Computed values

* bare TiN(100), reaction SiMe3(NEt2) → SiMe3* + NEt2* (SiMe3(NEt2) = (diethylamino)trimethylsilane), 1.16 nm² cell, gas at 10 Pa: transition-state theory on optB88-vdW//r2SCAN+rVV10 (remark: r2SCAN+rVV10 missed its lab check on sticking probabilities; the product can fall back, so it assumes a further step that takes 1 s; with estimated vibrations) log10 of the net rate per site in s⁻¹ at 150 °C, for this reaction in the absence of competing ones -11.7, log10 of the net rate per site in s⁻¹ at 250 °C, for this reaction in the absence of competing ones -12.2, log10 of the net rate per site in s⁻¹ at 350 °C, for this reaction in the absence of competing ones -12.6, log10 of the net rate per site in s⁻¹ at 450 °C, for this reaction in the absence of competing ones -12.8
* aqueous SiH(OH)<sub>2</sub>-GeH<sub>3</sub> + F⁻ reaction (Si–Ge cleavage, SiGe cluster model), 3 additional explicit water molecules, 1 M etchant, associative mechanism: PBE0-D3(BJ)/SMD//B3LYP-D4 (remark: this method missed its lab check; ωB97M-V's barriers for Ge and SiGe are far above those from measured etch rates) Gibbs energy of activation at 25 °C taken as the largest increase from the reactants or any preceding minimum 45.7 kJ mol⁻¹, log10 k (Eyring, per bond, k in s⁻¹, 25 °C, 1 M etchant) 4.8
* aqueous half-reaction [VO(OH)3] + H2O + e⁻ ⇌ [VO(OH)3(H2O)]⁻: r2SCAN-D4/SMD//B3LYP-D4 with 12 explicit outer waters (remark: the method's mean absolute error on like measurements is 0.30 V) E°_red (vs. SHE) -0.14 V
* (111) surface of silicon with one F atop every top-layer Si atom, etch step (*Si)3Si• + CH3F(g) → (*Si)3SiF + CH3(g) (the dangling bond taking F from CH3F), A = 1.15 nm² per surface cell: r2SCAN+rVV10 (remark: not checked against measurements) adsorption energy E<sub>ads</sub> prior to reaction, with negative values for exothermic adsorption -0.29 eV, E<sub>rxn</sub>, isolated reactants to isolated products -0.96 eV, reaction energy from the separated reactants to the adsorbed products, before desorption -1.07 eV, reaction energy of the product desorption step 0.11 eV
* the gas-phase ligand exchange Rh(CH2CHCH2)3 + AlH(CH3)2 → RhH(CH2CHCH2)2 + Al(CH2CHCH2)(CH3)2: ωB97X-D3(BJ) molar entropy of the transition structure for elementary step 1 of 2 on the singlet PES relative to the separated reactants (298 K, 1 bar) -194.7 J/(mol K), ZPE correction to the TS enthalpy relative to the isolated reactants (singlet surface, step 1 of 2) 5.4 kJ mol⁻¹
* Al(CH<sub>2</sub>CHCH<sub>2</sub>)* → Al* + CH<sub>2</sub>CHCH<sub>2</sub>* on the Al/Ir-terminated IrAl(110) surface: rev-vdW-DF2 breaking Al-C bond distance at the TS 2.99 Å, absolute value of the transition-state imaginary frequency, frozen slab 121 cm⁻¹, transition-state net Bader charge of the adsorbate 0.43 e, zero-point vibrational energy correction to the forward reaction barrier -0.04 eV
* the gas-phase reaction MoF6 + H2O → MoF5(OH) + HF: transition-state theory on r2SCAN-D4//PBE0-D3(BJ) (remark: not checked against measurements; the barrier from the reactants' complex may be much higher) log10 of the rate per molecule in s⁻¹ at a co-reactant partial pressure of 100 Pa and 200 °C -3.0, log10 of the rate per molecule in s⁻¹ at a co-reactant partial pressure of 100 Pa and 300 °C -2.0, log10 of the rate per molecule in s⁻¹ at a co-reactant partial pressure of 100 Pa and 400 °C -1.3
* transition state of the gas-phase protolysis Rh(Me-amd)(CO)2 + HCOOH → Rh(HCOO)(CO)2 + HMe-amd, singlet path; HMe-amd: N,N'-dimethylacetamidine, Me-amd: N,N'-dimethylacetamidinate: ωB97X-D3(BJ) imaginary-mode wavenumber (magnitude) 47 cm⁻¹, Σq_Hirshfeld (atoms of reactant 1) 0.38 e